Simulation summary

At the SevenNet-0 (machine-learned potential) level, InAlAsBi (space group Pm) shows a lowest Γ-point phonon frequency excluding acoustic modes (imaginary reported as negative) of 35.11 cm^-1.